Simulation summary

| compound | space group | system | method | result |
|---|---|---|---|---|
| monoclinic Fe2CoPt3 | P2/m | (1 1 0) slab, 9.2 Å thin film | r2SCAN | average nearest-neighbor distance 2.557 Å; film thickness t from the outermost nuclear positions 8.321 Å; closest atom–atom distance 2.469 Å |
| rhombohedral MgPd4Sn2 | R-3m | (0001) slab, 21.7 Å thin film | r2SCAN | average nearest-neighbor distance 2.667 Å; film thickness t from the outermost nuclear positions 19.59 Å; closest atom–atom distance 2.550 Å |
| monoclinic Sc3Ta2NbC6 | C2/m | (0 1 0) slab, 9.5 Å thin film | r2SCAN | average nearest-neighbor distance 2.122 Å; film thickness t from the outermost nuclear positions 7.952 Å; closest atom–atom distance 2.034 Å |
| hexagonal ScCuGe | P-62m | (10-10) slab, 5.6 Å thin film | r2SCAN | average nearest-neighbor distance 2.566 Å; film thickness t from the outermost nuclear positions 4.547 Å; closest atom–atom distance 2.487 Å |
| tetragonal NbV5W4 | P4/mmm | (1 0 1) slab, 12.0 Å thin film | r2SCAN | average nearest-neighbor distance 2.581 Å; film thickness t from the outermost nuclear positions 11.21 Å; closest atom–atom distance 2.490 Å |
| orthorhombic SrRh2B2 | Fddd | (0 1 0) slab, 9.3 Å thin film | r2SCAN | average nearest-neighbor distance 2.213 Å; film thickness t from the outermost nuclear positions 7.904 Å; closest atom–atom distance 1.971 Å |
| LuRhSn | P-62m | (10-10) surface, 19.5 Å film | r2SCAN | average nearest-neighbor distance 2.773 Å; film thickness t from the outermost nuclear positions 17.86 Å; closest atom–atom distance 2.682 Å |
| tetragonal MoSn2O6 | P4_2/mnm | (0 0 1) slab, 9.7 Å thin film | r2SCAN | average nearest-neighbor distance 1.942 Å; film thickness t from the outermost nuclear positions 8.326 Å; closest atom–atom distance 1.739 Å |
| tetragonal Zr4Ag | I4/m | (1 1 0) slab, 15.1 Å thin film | r2SCAN | average nearest-neighbor distance 2.963 Å; film thickness t from the outermost nuclear positions 13.49 Å; closest atom–atom distance 2.844 Å |
| monoclinic Ba3In2As4 | C2/m | (0 1 0) slab, 8.8 Å thin film | HSE06 | average nearest-neighbor distance 2.787 Å; film thickness t from the outermost nuclear positions 7.169 Å; closest atom–atom distance 2.521 Å |
| orthorhombic LaCrS3 | Pnma | (0 1 0) slab, 5.7 Å thin film | HSE06 | average nearest-neighbor distance 2.403 Å; film thickness t from the outermost nuclear positions 5.638 Å; closest atom–atom distance 2.244 Å |
| rhombohedral TaRh3 | R-3m | (0001) slab, 17.7 Å thin film | r2SCAN | average nearest-neighbor distance 2.652 Å; film thickness t from the outermost nuclear positions 15.48 Å; closest atom–atom distance 2.587 Å |
| tetragonal LaTi2Rh2 | I4/mmm | (1 0 0) slab, 6.4 Å thin film | r2SCAN | average nearest-neighbor distance 2.578 Å; film thickness t from the outermost nuclear positions 4.161 Å; closest atom–atom distance 2.366 Å |
| orthorhombic WRh | Pmma | (1 0 0) slab, 11.0 Å thin film | r2SCAN | average nearest-neighbor distance 2.650 Å; film thickness t from the outermost nuclear positions 8.848 Å; closest atom–atom distance 2.618 Å |
| hexagonal CaNi2Ga | P6_3/mmc | (10-10) slab, 3.5 Å thin film | r2SCAN | average nearest-neighbor distance 2.429 Å; film thickness t from the outermost nuclear positions 3.115 Å; closest atom–atom distance 2.391 Å |
| tetragonal CaIn2Ir4Sn4 | I-42m | (0 0 1) slab, 4.8 Å thin film | r2SCAN | average nearest-neighbor distance 2.695 Å; film thickness t from the outermost nuclear positions 4.006 Å; closest atom–atom distance 2.640 Å |
| tetragonal Ti3Au4Al | I4/mmm | (1 0 0) slab, 11.0 Å thin film | PBEsol | average nearest-neighbor distance 2.689 Å; film thickness t from the outermost nuclear positions 9.111 Å; closest atom–atom distance 2.639 Å |
| trigonal Ni2Au3CuSn6 | P-31m | (11-20) slab, 7.2 Å thin film | r2SCAN | average nearest-neighbor distance 2.590 Å; film thickness t from the outermost nuclear positions 5.660 Å; closest atom–atom distance 2.558 Å |
| rhombohedral NaCd4P3 | R-3m | (11-20) slab, 10.8 Å thin film | r2SCAN | average nearest-neighbor distance 2.624 Å; film thickness t from the outermost nuclear positions 9.255 Å; closest atom–atom distance 2.485 Å |
| Ag7Al | I4/mmm | (100) surface, 10.1 Å film | r2SCAN | average nearest-neighbor distance 2.800 Å; film thickness t from the outermost nuclear positions 8.220 Å; closest atom–atom distance 2.746 Å |
| IrRh3 | - | (111) film, about 11 Å thick, with Pt for the outermost Ir | PBEsol | average nearest-neighbor distance 2.648 Å; vertical distance between the top and bottom atoms 8.832 Å; first-neighbor distance from a substitutional site to the film's host atoms 2.682 Å |
| BaCaPb | P4/nmm | (101) surface, 17.8 Å film | r2SCAN | average nearest-neighbor distance 3.346 Å; film thickness t from the outermost nuclear positions 17.54 Å; closest atom–atom distance 3.118 Å |
| orthorhombic Ag2Te3 | Immm | (0 1 0) slab, 8.7 Å thin film | r2SCAN | average nearest-neighbor distance 2.738 Å; film thickness t from the outermost nuclear positions 7.682 Å; closest atom–atom distance 2.672 Å |